Computed values

Crystal, Space group, Method, Result, measured
tetragonal Ti₄NbC₄, No. 87, MACE-MPA-0 (machine-learned potential), shear modulus (VRH average) 152.3 GPa; VRH-averaged elastic modulus E 376.8 GPa; elastic stiffness coefficient c11 454.7 GPa; elastic stiffness coefficient c12 125.6 GPa; elastic stiffness coefficient c13 124.1 GPa; elastic stiffness coefficient c33 490.7 GPa, -
monoclinic KRbAuBr₃I, No. 6, SevenNet-l3i5 (machine-learned potential), shear modulus (VRH average) 3.64 GPa; VRH-averaged elastic modulus E 9.26 GPa; Poisson's ratio (Voigt–Reuss–Hill average) 0.271; longitudinal wave velocity of the polycrystalline aggregate 1.717 km/s; transverse wave speed cT in a polycrystalline solid 0.963 km/s; Debye temperature ΘD from the average sound velocity 92.12 K, -
cubic ordered Cs₀.₅Rb₀.₅Cd₀.₅Zn₀.₅F₃, No. 216, PET-MAD-S 1.6 (machine-learned potential), shear modulus (VRH average) 31.69 GPa; VRH-averaged elastic modulus E 82.69 GPa; highest Gamma-point phonon wavenumber of the calculated cell 479.9 1/cm; ΔH_mix relative to Rb₂CdZnF₆ (Fm-3m) and Cs₂CdZnF₆ (Fm-3m) 2.665 meV atom⁻¹; Poisson's ratio (Voigt–Reuss–Hill average) 0.304; longitudinal wave velocity of the polycrystalline aggregate 4.592 km/s, -
tetragonal ordered Ba₀.₅Ca₀.₅Mg, No. 123, MACE-MPA-0 (machine-learned potential), shear modulus (VRH average) 13.34 GPa; VRH-averaged elastic modulus E 32.74 GPa; elastic stiffness coefficient c11 46.64 GPa; elastic stiffness coefficient c12 2.09 GPa; elastic stiffness coefficient c13 14.54 GPa; elastic stiffness coefficient c33 25.97 GPa, -
Zn3HgS2Se2, C2, MACE-MPA-0 (machine-learned potential), shear modulus (VRH average) 23.90 GPa; VRH-averaged elastic modulus E 62.95 GPa; highest Gamma-point phonon wavenumber of the calculated cell 276.6 1/cm; ΔH_mix relative to Hg₂SSe (I-42d) and Zn₂SSe (I-42d) 11.14 meV atom⁻¹; Poisson's ratio (Voigt–Reuss–Hill average) 0.317; longitudinal wave velocity of the polycrystalline aggregate 4.036 km/s, -
hexagonal Zr₂NTe, No. 194, PET-MAD-S 1.6 (machine-learned potential), shear modulus (VRH average) 84.99 GPa; VRH-averaged elastic modulus E 210.5 GPa; elastic stiffness coefficient c11 236.5 GPa; elastic stiffness coefficient c12 92.26 GPa; elastic stiffness coefficient c13 72.65 GPa; elastic stiffness coefficient c33 258.5 GPa, -
orthorhombic K₂PtO₂, No. 36, PBEsol, shear modulus (VRH average) 19.21 GPa; VRH-averaged elastic modulus E 52.21 GPa; Poisson's ratio (Voigt–Reuss–Hill average) 0.359; longitudinal wave velocity of the polycrystalline aggregate 3.771 km/s; transverse wave speed cT in a polycrystalline solid 1.770 km/s, -
AlH3, R-3c, PET-OMAD-S (machine-learned potential), shear modulus (VRH average) 21.44 GPa; VRH-averaged elastic modulus E 53.16 GPa; elastic stiffness coefficient c11 72.99 GPa; elastic stiffness coefficient c12 -9.42 GPa; elastic stiffness coefficient c13 29.47 GPa; elastic stiffness coefficient c33 82.73 GPa, -
tetragonal In₂BiP, No. 115, r2SCAN, shear modulus (VRH average) 22.09 GPa; VRH-averaged elastic modulus E 57.36 GPa; highest Gamma-point phonon wavenumber of the calculated cell 272.8 1/cm; ΔH_mix relative to InP (F-43m) and InBi (F-43m) 85.54 meV atom⁻¹; Poisson's ratio (Voigt–Reuss–Hill average) 0.298; longitudinal wave velocity of the polycrystalline aggregate 3.532 km/s, -
rhombohedral Mg₂AsPSe₆, No. 146, MACE-MPA-0+D3(BJ) (machine-learned potential), shear modulus (VRH average) 15.08 GPa; VRH-averaged elastic modulus E 38.07 GPa; highest Gamma-point phonon wavenumber of the calculated cell 418.8 1/cm; ΔH_mix relative to MgPSe₃ (R-3) and MgAsSe₃ (R-3) 8.509 meV atom⁻¹; Poisson's ratio (Voigt–Reuss–Hill average) 0.262, -
Mg2PbSiBi4, I-4, PET-OMat-S (machine-learned potential), shear modulus (VRH average) 9.83 GPa; VRH-averaged elastic modulus E 26.61 GPa; elastic stiffness coefficient c11 38.14 GPa; elastic stiffness coefficient c12 26.78 GPa; elastic stiffness coefficient c13 25.83 GPa; elastic stiffness coefficient c33 40.02 GPa, -
CsAuHgTe2, Cmme, MACE-MPA-0 (machine-learned potential), shear modulus (VRH average) 4.35 GPa; VRH-averaged elastic modulus E 11.87 GPa; Poisson's ratio (Voigt–Reuss–Hill average) 0.366; longitudinal wave velocity of the polycrystalline aggregate 1.768 km/s; transverse wave speed cT in a polycrystalline solid 0.814 km/s; Debye temperature ΘD from the average sound velocity 79.98 K, -
monoclinic Sc₂SnSeS₃, No. 8, PBEsol, shear modulus (VRH average) 25.99 GPa; VRH-averaged elastic modulus E 66.82 GPa; highest Gamma-point phonon wavenumber of the calculated cell 316.5 1/cm; ΔH_mix relative to Sc₂SnSe₄ (C2/m) and Sc₂SnS₄ (C2/m) -2.681 meV atom⁻¹; Poisson's ratio (Voigt–Reuss–Hill average) 0.285; longitudinal wave velocity of the polycrystalline aggregate 4.742 km/s, -
hexagonal ZrAuGa, No. 186, PET-OMat-S (machine-learned potential), shear modulus (VRH average) 57.38 GPa; VRH-averaged elastic modulus E 148.1 GPa; ΔE (vs. F-43m phase) -54.97 meV atom⁻¹; Poisson's ratio (Voigt–Reuss–Hill average) 0.290; longitudinal wave velocity of the polycrystalline aggregate 4.301 km/s; transverse wave speed cT in a polycrystalline solid 2.339 km/s, -
cubic CoGaGe, No. 216, PET-OMat-S (machine-learned potential), shear modulus (VRH average) 37.35 GPa; VRH-averaged elastic modulus E 100.9 GPa; elastic stiffness coefficient c11 155.9 GPa; elastic stiffness coefficient c12 91.36 GPa; elastic stiffness coefficient c44 41.16 GPa; Poisson's ratio (Voigt–Reuss–Hill average) 0.351, -
trigonal Li₃Y₂ScS₃Te₃, No. 157, PET-MAD-S 1.6 (machine-learned potential), shear modulus (VRH average) 19.45 GPa; VRH-averaged elastic modulus E 50.42 GPa; highest Gamma-point phonon wavenumber of the calculated cell 386.9 1/cm; ΔH_mix relative to LiYSTe (P3m1) and LiScSTe (P3m1) 2.691 meV atom⁻¹; Poisson's ratio (Voigt–Reuss–Hill average) 0.296; longitudinal wave velocity of the polycrystalline aggregate 4.155 km/s, -
trigonal YZr₂N₃, No. 164, MACE-MPA-0 (machine-learned potential), shear modulus (VRH average) 130.3 GPa; VRH-averaged elastic modulus E 324.5 GPa; elastic stiffness coefficient c11 383.0 GPa; elastic stiffness coefficient c12 117.3 GPa; elastic stiffness coefficient c13 134.0 GPa; elastic stiffness coefficient c33 372.2 GPa, -
rhombohedral Mg₃In₂O₆, No. 160, PET-MAD-S 1.6 (machine-learned potential), shear modulus (VRH average) 50.70 GPa; VRH-averaged elastic modulus E 135.0 GPa; elastic stiffness coefficient c11 217.7 GPa; elastic stiffness coefficient c12 137.4 GPa; elastic stiffness coefficient c13 76.96 GPa; elastic stiffness coefficient c33 198.6 GPa, -
tetragonal TiV₄Mo₃, No. 123, PET-OMat-S (machine-learned potential), shear modulus (VRH average) 28.38 GPa; VRH-averaged elastic modulus E 81.07 GPa; elastic stiffness coefficient c11 227.8 GPa; elastic stiffness coefficient c12 197.1 GPa; elastic stiffness coefficient c13 144.8 GPa; elastic stiffness coefficient c33 265.1 GPa, -
monoclinic AlB₃P₄, No. 8, r2SCAN, "shear modulus (VRH average) 109.0 GPa; VRH-averaged elastic modulus E 257.5 GPa; highest Gamma-point phonon wavenumber of the calculated cell 732.7 1/cm; ΔH_mix relative to BP (P63mc) and AlP (P63mc) 258.2 meV atom⁻¹; Poisson's ratio (Voigt–Reuss–Hill average) 0.181; hardness (Vickers, empirical estimate) 16.46 GPa", -
BiSb3S4Se2, Cm, PET-OMat-S+D3(BJ) (machine-learned potential), shear modulus (VRH average) 18.06 GPa; VRH-averaged elastic modulus E 46.03 GPa; highest Gamma-point phonon wavenumber of the calculated cell 264.8 1/cm; Poisson's ratio (Voigt–Reuss–Hill average) 0.275, -
Sc4IrPd3, P4/mmm, MACE-MPA-0 (machine-learned potential), shear modulus (VRH average) 39.47 GPa; VRH-averaged elastic modulus E 106.1 GPa; elastic stiffness coefficient c11 157.1 GPa; elastic stiffness coefficient c12 91.47 GPa; elastic stiffness coefficient c13 96.99 GPa; elastic stiffness coefficient c33 140.2 GPa, -
CaF2, Fm-3m, r2SCAN, shear modulus (VRH average) 44.74 GPa; VRH-averaged elastic modulus E 115.3 GPa; elastic stiffness coefficient c11 171.1 GPa; elastic stiffness coefficient c12 50.66 GPa; elastic stiffness coefficient c44 36.60 GPa; Poisson's ratio (Voigt–Reuss–Hill average) 0.288, "shear modulus = 43.1 GPa (273.1 K, Hill average of single-crystal constants), Young's modulus = 110.7 GPa (273.1 K, Hill average of single-crystal constants), C11 = 165 GPa (fluorite, single crystal, 298 K), C12 = 43.98 GPa (single crystal, 298 K), C44 = 34.7 GPa (cubic, single crystal, 298 K), Poisson's ratio = 0.283 (polycrystal, 298 K, Hill average computed from single-crystal elastic constants)"
rhombohedral LaBiTiAlO₆, No. 146, MACE-MPA-0 (machine-learned potential), shear modulus (VRH average) 50.97 GPa; VRH-averaged elastic modulus E 137.6 GPa; elastic stiffness coefficient c11 226.9 GPa; elastic stiffness coefficient c12 141.3 GPa; elastic stiffness coefficient c13 103.8 GPa; elastic stiffness coefficient c33 225.1 GPa, -